Compound, Space group, System, Theory, Remark, Result
(110) face of molybdenum with a half monolayer of atomic oxygen adsorbed in threefold hollow positions (2×1 periodicity), -, "reaction SiMe3(NMe2) → C5H14NSi* + H* (by C-H scission, on the surface's metal atoms; SiMe3(NMe2) = (dimethylamino)trimethylsilane), A = 1.12 nm² per cell", RPBE//r²SCAN+rVV10, r2SCAN+rVV10 missed its lab check on barriers, "E_TS − E_IS, with the adsorbed state as initial state (IS) 0.02 eV; saddle-point energy relative to the isolated reactants 0.87 eV"
gas-phase dissociation (SiMe2OMe)2O → CH3OSi(CH3)OSi(CH3)2OCH3 + CH3, -, "parent molecule: 1,3-dimethoxytetramethyldisiloxane", ωB97M-V//ωB97X-D3(BJ), not checked against measurements, BDE at 0 K 4.15 eV
N(CH3)3/Cu(111), -, -, detailed balance with unit sticking on r²SCAN+rVV10//rev-vdW-DF2, the same calculation in rev-vdW-DF2 missed its lab check on binding energies, log10(k_d/s⁻¹) for desorption at 200 °C 6.1; log10(k_d/s⁻¹) for desorption at 300 °C 7.9; log10(k_d/s⁻¹) for desorption at 400 °C 9.1
amorphous Ti35Al15N50, -, "without spin, neighbours within 0.45 Å of the summed covalent radii", r2SCAN, a learned potential made the glass, mean Al-Al bond length 2.73 Å; mean bond length between neighboring aluminum and nitrogen atoms 1.91 Å; mean bond length between neighboring aluminum and titanium atoms 2.96 Å; mean bond length between neighboring nitrogen and titanium atoms 2.10 Å; mean Ti-Ti bond length 3.05 Å
elementary step Me-amd_ads + H2O2_ads → HMe-amd_ads + OOH_ads on the (111) facet of Ir, -, "HMe-amd: N,N'-dimethylacetamidine, Me-amd: N,N'-dimethylacetamidinate", optB88-vdW//rev-vdW-DF2, not checked against measurements, Δ_rE for separately adsorbed species 0.14 eV
amorphous ternary oxide containing indium and gallium in a mole ratio of 2 to 1, -, "In atom (neighbours O at 2.12, 2.12, 2.13, 2.21 and 2.21 Å; nearest metal In at 3.15 Å; 2.12 Å from the defect) at an O vacancy (charge +1; the missing O was bonded to 2 In and 1 Ga; nearest metals In at 1.8 Å, In at 2.1 Å, Ga at 2.6 Å, Ga at 3.2 Å and Ga at 3.4 Å)", LAK on r²SCAN geometries, a learned potential made the glass; this form is never the stable one in HSE06, integrated s spin density within the atom's PAW sphere 0.013 electrons; n_p↑ − n_p↓ within the atomic PAW sphere 0.023 electrons; net spin of d character in the atom's projector augmented-wave sphere 0.012 electrons
Co(EtCp) adsorbed on Si-terminated CoSi2(111) precovered with 16.1 Si per nm², -, in-plane cell area 1.49 nm², optB88-vdW//rev-vdW-DF2, the same calculation in rev-vdW-DF2 missed its lab check on clean surfaces; the clean surface's cell may differ in width, ΔE_ads relative to the clean surface (positive = weaker adsorption) 0.31 eV
antipolar Pbca ZrO2 (001) slab in vacuum (6 cation layers), -, "planes indexed using lattice constants 10.1, 5.3, 5.1 Å, after adsorption of 2 H2O on each face of the 53 Å² cell", PBEsol on r²SCAN+rVV10 geometries, the same calculation in r2SCAN+rVV10 missed its lab check, "γ_surf (mean of both faces, relative to the crystal and free H2O at 0 K) 0.4 J m-2; energy of adsorption on the initially bare film, per H2O (negative when energetically favoured) -2.052 eV"
SiH2F* → SiH2* + F* on Ni/Si-terminated NiSi(111), -, -, RPBE//rev-vdW-DF2, -, activation energy from the adsorbed reactant 0.72 eV
transition state in the aqueous cleavage of the In-O bond of In(OH)2(H2O)-OIn(OH)2(H2O) (a cluster model of In2O3) by OH⁻, -, "3 further explicit waters, etchant at 1 mol/L, hydrolysis; at this point: In-O breaks", B3LYP-D4/C-PCM, -, indium–oxygen separation along the bond to the leaving group 3.197 Å; imaginary-mode frequency ν_i (magnitude) 86 cm^-1
amorphous In-Ga-Zn-O (In:Ga:Zn = 1:3:2), -, "O atom (bonded to 1 In and 2 Ga at 1.79 to 2.12 Å), pristine, quenched model 2", r2SCAN, such values missed their lab check; a learned potential made the glass, C_Q (e²qQ/h) of ¹⁷O 5.04 MHz; quadrupolar asymmetry 0.43
diamond cubic Si, Fd-3m, "Bi on Si's site next to interstitial N, charge +2, Cs symmetry, local vibrational mode: the highest of 3", r2SCAN, -, KE(defect N)/KE(mode) 0.76; fraction of the mode's kinetic energy on a Si atom 1.71 Å from the defect's N atom 0.14; fraction of the mode's kinetic energy on a Si atom 1.74 Å from the defect's N atom 0.05; fraction of the mode's kinetic energy on a Si atom 1.78 Å from the defect's N atom 0.05; displacement angle θ relative to ⟨111⟩ (defect N) 2 degrees
SiCl(CH3)3 + CH3OH → Si(CH3)3(OCH3) + HCl (gas-phase protonolysis), -, -, ωB97M-V//ωB97X-D3(BJ), -, Eckart tunneling correction factor for the highest transition state at 100 °C 1; Eckart tunneling correction factor for the highest transition state at 200 °C 1; Eckart tunneling correction factor for the highest transition state at 300 °C 1; Eckart tunneling correction factor for the highest transition state at 400 °C 1
amorphous HfO2 with 6.7 OH per nm², -, "reaction C6H15OSi* + H* → C6H16OSi at a full inhibitor layer of butyl(dimethylamino)dimethylsilane (bound by SiMe2(nBu)(NMe2) + H* → SiC6H15* + C2H7N; 2.5 per nm²), 1.19 nm² cell", ωB97M-V//r²SCAN+rVV10, r2SCAN+rVV10 missed its lab check on layers' densities and losses; one patch of a glass that a learned potential made, reaction energy before product desorption 0.25 eV
melt-quenched amorphous InGaZnO4 (quench rate 270 K/ps), -, "O atom (bonded to 3 In; 3.04 Å from the defect) at an O vacancy holding one H (charge -1; as H on metal; the missing O was bonded to 2 In and 1 Ga; nearest metals In at 1.8 Å, Ga at 2.1 Å, In at 2.4 Å, In at 3.5 Å and Ga at 3.5 Å)", LAK on r²SCAN geometries, "such values missed their lab check; a learned potential made the glass; it may ionize in a larger cell; metals trap two of the electrons, and in HSE06 such forms are almost never as stable as charge +1", C_Q (e²qQ/h) of ¹⁷O 4.32 MHz
Y-substituted polar orthorhombic Hf0.5Zr0.5O2 with Y on 6.25% of cation sites and 1.56% of the O sites vacant to compensate it, -, "ε = -3% (biaxial), (111) film, Hf15Zr15Y2O63 SQS supercell, uniform P reversal, oxygen moving across the cation planes via a Pbcm structure", r2SCAN, not checked against measurements, "ferroelectric switching energy barrier 137.4 meV per formula unit; ΔE between final and initial polarization states, E_final − E_initial, with dopants kept on their original sites 12.8 meV per formula unit; P_s along c (ΔP/2) 67.3 μC cm⁻²"
clean (0001) facet of Ru, -, "reaction Hf(OtBu)4 → Hf(OtBu)3* + OtBu* (Hf(OtBu)4 = tetrakis(tert-butoxo)hafnium) at a full inhibitor layer of butylphosphonic acid (bound by BuPO3H2 → PC4H10O3* + ½ H2; 5.7 per nm²), 1.57 nm² periodic slab, gas held at 10 Pa", transition-state theory on rev-vdW-DF2//r²SCAN+rVV10, "not checked against measurements; a surface atom is drawn up, over an unknown barrier; from a constrained structure, not a true saddle; the final products' energy is unknown; the reference layer relaxed to a lower form; with estimated vibrations", "log10 of the net rate per site in s⁻¹ at 150 °C, ignoring competing reactions -83.2; log10 of the net rate per site in s⁻¹ at 250 °C, ignoring competing reactions -68.3; log10 of the net rate per site in s⁻¹ at 350 °C, ignoring competing reactions -58.2"
reaction CCl3O(g) + e⁻ → CCl3(g) + O⁻(g), -, parent molecule: trichloromethoxy radical, ωB97M-V//ωB97X-D3(BJ), not checked against measurements, 0 K thermochemical threshold energy 2.23 eV
amorphous In-Ga-Zn-O (In:Ga:Zn = 4:2:3), -, "O atom (bonded to 1 In, 1 Ga and 2 Zn; 3.92 Å from the defect) at interstitial H (charge -1; as H on metal; nearest metals In at 1.9 Å, Ga at 2.0 Å, Ga at 2.1 Å, Ga at 2.8 Å and Zn at 3.4 Å)", r2SCAN, such values missed their lab check; a learned potential made the glass; usually not the lowest form at this charge, C_Q (e²qQ/h) of ¹⁷O -2.03 MHz; quadrupolar asymmetry 0.63
SiFI2 on Si-terminated tetragonal WSi2(112), -, -, rev-vdW-DF2, "this method missed its lab check; the surface itself rearranges; some starts fell apart, so it may be short-lived", "reaction energy of formation from gaseous HF, SiH4, HI and H2 -3.99 eV"
"model SiOCH: methylated a-SiO2, 2.8 Si-CH3 nm⁻², 1.4 OH nm⁻²", -, "reaction O-H* + TiI4 → O-TiI3* + HI, A = 1.45 nm² per cell", r²SCAN+rVV10, one patch of a glass that a learned potential made; the slab may have a lower form, Ti–O bond length of the newly formed bond in the product 1.76 Å
Hf2=O• dangling bond near the a-HfO2/1L WSe2 interface, -, 1.2 angstroms inside the HfO2 (amorphous) from interface 2, HSE06+D3(BJ), one site in one model; shallow levels aren't counted, stable charge state across the band gap of monolayer WSe2 -1 e
SiClCH3 on Si-terminated HfSi(210) (b < c < a setting), -, -, RPBE//rev-vdW-DF2, "the same calculation in rev-vdW-DF2 missed its lab check; some starts fell apart, so it may be short-lived", "reaction energy of formation from gaseous CH4, SiH4, HCl and H2 -0.75 eV"
product adduct in the gas-phase ligand-exchange reaction of Nb(CH3)3Cl2 with AlH3 to give NbH(CH3)3Cl and AlH2Cl, -, spin multiplicity 1, ωB97X-D3(BJ), -, d(Nb–Cl) for the bond broken by the reaction 3.90 Å; Mayer bond order of the Nb–Cl bond broken in the reaction 0.04; d(Al–H) for the bond broken by the reaction 1.69 Å; Mayer bond order of the Al–H bond broken in the reaction 0.46; Nb-H internuclear distance for the bond formed in going from reactants to products 1.88 Å; MBO(Nb–H) for the bond formed during the reaction 0.47